{"compound": "Sc3TaNb2C6", "space_group": "C2/m", "system": "(010) surface, 4.8 Å film", "method": "PBEsol+DMFT", "largest lasting magnetic moment of any d shell in the paramagnetic regime [μ_B]": 0.096, "largest instantaneous d-shell magnetic moment [μ_B]": 1.675, "effective mass enhancement": 1.036}